First-principles data

Compound	System	Method	Remark	Result
interstitial C near the interface of SiO2 on the polar faces of 4H-SiC (model 3)	0.6 Å into the amorphous SiO2 from interface 2, the C face, (000-1), of 4H-SiC against SiO2, bonded to 1 C + 1 O at charge +2, bonded to 1 C + 1 H + 2 Si at charge -2	HISS	one site in one model; includes a wider rearrangement of the stack; the defect moves or rebonds away from this site; not converged with the cell's size; the same calculation in HSE06 missed its lab check	disproportionation energy U_eff for 2 D^q → D^(q+1) + D^(q−1), q = +1 0.98 eV; disproportionation energy U_eff for 2 D^q → D^(q+1) + D^(q−1), q = 0 1.99 eV
V_Ga near the SiO₂/GaN interface on the polar faces of GaN	3.9 Å into the GaN from interface 2, the N face, (000-1), of GaN against SiO2, at a site bonded to 4 N	HISS	one site in one model; the defect moves or rebonds away from this site; not converged with the cell's size; the same calculation in HSE06 missed its lab check	disproportionation energy U_eff for 2 D^q → D^(q+1) + D^(q−1), q = +1 -1.61 eV